First-principles data

* bare TiN(100), reaction C4H7O2* → C4H7O* + O* at a full inhibitor layer of butanoic acid (bound by nPrCOOH → C4H7O2* + ½ H2; 5.6 per nm²), 1.78 nm² cell: r2SCAN+rVV10 Bader charge of the reacting Ti atom at the transition state 1.93 e, Bader charge of the reacting C atom at the transition state 0.67 e, Bader charge of the reacting O atom at the transition state -0.93 e